Calculated properties

According to r2SCAN with HSE06's shift, amorphous As27Si6Te49S18 (remark: a learned potential made the glass) has a n at 1550 nm of 3.791.

According to r2SCAN with HSE06's shift, amorphous Ge30Sb10Se60 (remark: a learned potential made the glass) has a n at 1550 nm of 2.957.

At the r2SCAN with HSE06's shift level, Ge₃₄As₃₃Se₃₃ glass (remark: a learned potential made the glass) shows a n at 1550 nm of 3.775.

At the r2SCAN with HSE06's shift level, amorphous Ge42Se39Te19 (remark: a learned potential made the glass) shows a n at 1550 nm of 3.507.

At the r2SCAN with HSE06's shift level, As₁₃Ge₁₂Ga₁₀Te₆₅ glass (remark: a learned potential made the glass) shows a n at 1550 nm of 4.096.

At the r2SCAN with HSE06's shift level, Ge₂₇Se₄₅Te₂₈ glass (remark: a learned potential made the glass) shows a n at 1550 nm of 2.887.

According to r2SCAN with HSE06's shift, Sb₂₆Te₅₃Se₂₁ glass (remark: a learned potential made the glass) has a n at 1550 nm of 4.573.

At the r2SCAN with HSE06's shift level, Ge₂₇Sb₁₀Se₃₄Te₂₉ glass (remark: a learned potential made the glass) shows a n at 1550 nm of 3.443.

At the r2SCAN with HSE06's shift level, Ge₅₀Se₂₇Te₂₃ glass (remark: a learned potential made the glass) shows a n at 1550 nm of 4.284.

According to r2SCAN with HSE06's shift, Ge₂₈Si₂₄As₈Se₄₀ glass (remark: a learned potential made the glass) has a n at 1550 nm of 3.197.

According to r2SCAN with HSE06's shift, amorphous As31Ge12Sb9Se48 (remark: a learned potential made the glass) has a n at 1550 nm of 2.992.

According to r2SCAN with HSE06's shift, As₃₅Sb₁₂Te₅₃ glass (remark: a learned potential made the glass) has a n at 1550 nm of 4.580.